DFT results

Li3Mn2P2F (space group Imm2) | r2SCAN meta-GGA | crystal density 2.97 g/cm3 | formation energy with respect to competing phases 55 meV/atom | cohesive energy 3.66 eV per atom
LiOH·4H2O (space group P1) | r2SCAN+D4 | crystal density 1.58 g/cm3 | formation energy with respect to competing phases 33 meV/atom
BeHF (space group Cmce) | r2SCAN+rVV10 | E_f -1.73 eV per atom
CeCo2Ni2Al (space group Cmmm) | r2SCAN meta-GGA | E_f -0.28 eV per atom
2H-LiTaS2 | r2SCAN meta-GGA | total magnetic moment per atom 0.00 Bohr magnetons per atom
half-Heusler LaPtBi | DFT (PBE) | crystal density 10.64 g/cm3 | formation energy with respect to competing phases -75 meV/atom | cohesive energy 5.14 eV per atom | electronic DOS g(EF) 0.01 per eV per atom
MnFeVO4 (space group Imma) | r2SCAN meta-GGA | total magnetic moment per atom 0.29 Bohr magnetons per atom
Ba2Mn2CuP3 (space group P63/mmc) | r2SCAN meta-GGA | computed electronic band gap 0.00 eV